When a two-dimensional structure of BiSbSTe$_2$ is calculated with PW91 (remark: doubtful), the VBM depth below vacuum is 6.0 eV.
We ran HSEsol on a two-dimensional structure of InS and found that its VBM depth below vacuum is 7.0 eV.
When a sheet of SnScSbTe4 is calculated with optB88-vdW, the VBM depth below vacuum is 4.7 eV.
We ran DFT (PBE) on the (110) surface of InBi [F-43m] (9.5 Å film) and found that its VBM depth below vacuum is 4.1 eV.